Computed values

According to r2SCAN meta-GGA, HfCrFe (space group Imma) has a J_s of 0.46 T and a spin polarization at the Fermi level of 31 %. According to r2SCAN+U, CsFeO4 (space group Pnma, #62) has a J_s of 0.10 T. At the r2SCAN meta-GGA level, EuPdTeO6 (space group P312, #149) shows a J_s of 0.67 T and a spin polarization at the Fermi level of 100 %. At the r2SCAN+U level, Ba2CrAmO6 (space group Fm-3m, #225) shows a J_s of 0.082 T. According to r2SCAN+U, K4CuZn3F12 (space group I4/mmm, #139) has a J_s of 0.044 T. According to r2SCAN meta-GGA, ScNiRhPd (space group Pmmm, #47) has a J_s of 0.22 T and a spin polarization at the Fermi level of -43 %. At the r2SCAN+rVV10 level, 1T-manganese diselenide (space group P-3m1, #164) shows a J_s of 0.57 T and a spin polarization at the Fermi level of 82 %. When MnSe2 (P-3m1) is measured, the saturation moment per atom is 1.3 μB (monolayer, film, approximate, MBE-grown on GaSe-seeded GaAs). At the r2SCAN meta-GGA level, Nb6VSn (space group Pm-3, #200) shows a J_s of 0.057 T and a spin polarization at the Fermi level of -27 %.